DFT results

Q: What does DFT (r2SCAN) give for a freestanding sheet of LiO<sub>2</sub>Cl (space group P4<sub>2</sub>/ncm, no. 138) (3 layers thick)?
A: The hole eff. mass (directional harmonic avg.) is 3.169 m_0.

Task: estimate the DFT-PBEsol result for Na<sub>4</sub>InBr<sub>5</sub> (space group I4/m, no. 87).
Answer: hole eff. mass (directional harmonic avg.) 0.490 m_0, Hill shear modulus 9.92 GPa, E<sub>Hill</sub> 25.71 GPa, elastic stiffness c11 40.13 GPa and elastic stiffness c12 14.06 GPa

Q: What does DFT (r2SCAN) give for ordered In<sub>0.5</sub>Al<sub>1.5</sub>O<sub>3</sub> (space group Cm, no. 8) (remark: doubtful)?
A: The hole eff. mass (directional harmonic avg.) is 2.184 m_0.

Q: What does DFT (r2SCAN) give for Be<sub>4</sub>SO<sub>3</sub> (space group Imma, no. 74)?
A: The hole eff. mass (directional harmonic avg.) is 0.821 m_0 and the median optical transition energy is 10.91 eV.

Task: estimate the mBJ result for AsNO (space group Cc, no. 9) (remark: doubtful).
Answer: hole eff. mass (directional harmonic avg.) 2.843 m_0

Q: What does DFT (r2SCAN) give for Li4SiGeS6 (space group Cm)?
A: The hole eff. mass (directional harmonic avg.) is 1.035 m_0, the median optical transition energy is 7.290 eV and the ΔH<sub>mix</sub> relative to Li<sub>2</sub>GeS<sub>3</sub> (Imm2) and Li<sub>2</sub>SiS<sub>3</sub> (Imm2) is -1.012 meV atom⁻¹.

Task: estimate the DFT (r2SCAN) result for a freestanding sheet of indium(II) sulfide.
Answer: hole eff. mass (directional harmonic avg.) 4.092 m_0

Q: What does DFT (r2SCAN) give for AlGa<sub>4</sub>NP<sub>4</sub> (space group Cm, no. 8)?
A: The hole eff. mass (directional harmonic avg.) is 0.348 m_0 and the ΔH<sub>mix</sub> relative to Ga<sub>5</sub>NP<sub>4</sub> (Imm2) and Al<sub>5</sub>NP<sub>4</sub> (Imm2) is -12.41 meV atom⁻¹.

Task: estimate the DFT-PBEsol result for Fe<sub>4</sub>Sb<sub>4</sub>Se<sub>3</sub>S (space group P1, no. 1) (remark: doubtful).
Answer: hole eff. mass (directional harmonic avg.) 0.826 m_0

Task: estimate the DFT (LDA) result for Sb<sub>4</sub>S<sub>2</sub>SeTe<sub>3</sub> (space group Cm, no. 8).
Answer: hole eff. mass (directional harmonic avg.) 0.263 m_0

Q: What does SCAN+rVV10 give for SrCa<sub>5</sub>Ga<sub>4</sub>P<sub>8</sub> (space group C2, no. 5)?
A: The hole eff. mass (directional harmonic avg.) is 0.326 m_0.

Q: What does DFT (r2SCAN) give for Zr3TiNi4Ge4 (space group P-43m)?
A: The hole eff. mass (directional harmonic avg.) is 0.598 m_0, the Hill shear modulus is 88.80 GPa, the E<sub>Hill</sub> is 222.7 GPa, the ΔH<sub>mix</sub> relative to TiNiGe (F-43m) and ZrNiGe (F-43m) is 14.35 meV atom⁻¹, the Poisson's ratio ν<sub>H</sub> in the Hill approximation is 0.254 and the polycrystalline longitudinal sound velocity is 6.118 km/s.

Task: estimate the DFT (LDA) result for BaSrIn2I6 (space group R3).
Answer: hole eff. mass (directional harmonic avg.) 0.714 m_0

Task: estimate the MS-PBEl result for Al<sub>2</sub>Ga<sub>3</sub>N<sub>3</sub>As<sub>2</sub> (space group C2, no. 5).
Answer: hole eff. mass (directional harmonic avg.) 1.441 m_0 and ΔH<sub>mix</sub> relative to Ga<sub>5</sub>N<sub>3</sub>As<sub>2</sub> (C2) and Al<sub>5</sub>N<sub>3</sub>As<sub>2</sub> (C2) 20.49 meV atom⁻¹

Task: estimate the r2SCAN-L result for InGa<sub>3</sub>Al<sub>8</sub>As<sub>12</sub> (space group Cm, no. 8).
Answer: hole eff. mass (directional harmonic avg.) 0.222 m_0

Task: estimate the hybrid DFT (HSE06) result for Co<sub>3</sub>RhTe<sub>4</sub>Br<sub>4</sub> (space group R3m, no. 160).
Answer: hole eff. mass (directional harmonic avg.) 0.797 m_0

Q: What does DFT (r2SCAN) give for KCdFCl2 (space group P21/m) (remark: doubtful)?
A: The hole eff. mass (directional harmonic avg.) is 1.336 m_0.

Q: What does DFT (r2SCAN) give for KIBr (space group C2/m, no. 12) (remark: doubtful)?
A: The hole eff. mass (directional harmonic avg.) is 2.082 m_0.

Task: estimate the mTASK result for YHBrI (space group P63mc).
Answer: hole eff. mass (directional harmonic avg.) 2.178 m_0

Q: What does DFT (LDA) give for InSb<sub>3</sub>S<sub>6</sub> (space group P2<sub>1</sub>/m, no. 11)?
A: The hole eff. mass (directional harmonic avg.) is 0.986 m_0.

Q: What does r2SCAN+rVV10 give for KGaSe<sub>2</sub> (space group C2/c, no. 15)?
A: The hole eff. mass (directional harmonic avg.) is 0.818 m_0.

Task: estimate the DFT (LDA) result for Au<sub>2</sub>Cu<sub>2</sub>Al<sub>3</sub>InTe<sub>8</sub> (space group C2, no. 5).
Answer: hole eff. mass (directional harmonic avg.) 0.141 m_0

Task: estimate the DFT (r2SCAN) result for Ca<sub>6</sub>S<sub>5</sub> (space group C2/m, no. 12) (remark: doubtful).
Answer: hole eff. mass (directional harmonic avg.) 2.159 m_0

Task: estimate the r2SCAN+D3(BJ) result for a freestanding sheet of Hf<sub>3</sub>Zr<sub>2</sub>S<sub>4</sub>Se<sub>6</sub> (space group Cm, no. 8) (number of layers: 1).
Answer: hole eff. mass (directional harmonic avg.) 0.221 m_0

Q: What does DFT (LDA) give for a freestanding sheet of ZrBrCl (space group P2<sub>1</sub>/m, no. 11) (2 layers thick)?
A: The hole eff. mass (directional harmonic avg.) is 0.793 m_0.

Task: estimate the AK13 result for Mg<sub>2</sub>Sn<sub>3</sub>O<sub>8</sub> (space group C2/m, no. 12) (remark: doubtful).
Answer: hole eff. mass (directional harmonic avg.) 2.592 m_0

Q: What does DFT-PBEsol give for ZrTiNi<sub>2</sub>Ge<sub>2</sub> (space group R3m, no. 160)?
A: The hole eff. mass (directional harmonic avg.) is 0.731 m_0, the Hill shear modulus is 87.33 GPa, the E<sub>Hill</sub> is 220.7 GPa, the elastic stiffness c11 is 275.5 GPa and the elastic stiffness c12 is 95.69 GPa.

Q: What does DFT (r2SCAN) give for Ba<sub>2</sub>Ge<sub>2</sub>As<sub>3</sub>P (space group C2, no. 5)?
A: The hole eff. mass (directional harmonic avg.) is 0.308 m_0, the Hill shear modulus is 21.28 GPa, the E<sub>Hill</sub> is 55.25 GPa, the ΔH<sub>mix</sub> relative to BaGeP<sub>2</sub> (I-42d) and BaGeAs<sub>2</sub> (I-42d) is 1.444 meV atom⁻¹, the Poisson's ratio ν<sub>H</sub> in the Hill approximation is 0.298 and the polycrystalline longitudinal sound velocity is 3.833 km/s.

Q: What does DFT (r2SCAN) give for CuAg<sub>3</sub>Nb<sub>4</sub>O<sub>12</sub> (space group P1, no. 1) (remark: doubtful)?
A: The hole eff. mass (directional harmonic avg.) is 4.696 m_0.

Q: What does r2SCAN+D3(BJ) give for a sheet of 2H-SnS2 (space group P-3m1) (3 layers)?
A: The hole eff. mass (directional harmonic avg.) is 0.688 m_0.

Q: What does DFT (r2SCAN) give for ZrMnIrGe (space group F-43m, no. 216)?
A: The hole eff. mass (directional harmonic avg.) is 0.312 m_0.

Task: estimate the DFT-PBEsol result for Cd4SiGe3P4As4 (space group P1).
Answer: hole eff. mass (directional harmonic avg.) 0.093 m_0 and ΔH<sub>mix</sub> relative to CdSiPAs (Cc) and CdGePAs (Cc) 0.668 meV atom⁻¹